We ran r2SCAN+rVV10 on Mo(CO)6 adsorbed on hydroxylated monoclinic HfO2(-111), with 2.3 terminal OH and 2.3 bridging OH per nm² (coverage 0.76 per nm², intact) (remark: a bond of the surface opens) and found that its adsorbate charge state from Bader charge analysis (net charge, electron gain negative) is -0.23 e and its change in vacuum level on adsorption is 0.33 eV. We ran DFT-r2SCAN on the Σ3 (77-8)/(-1-14)[1-10] asymmetric tilt grain boundary in bcc Mo (remark: this method missed its lab check) and found that its GBE is 0.999 J/m2 and its Vxs/A is 0.10 angstrom.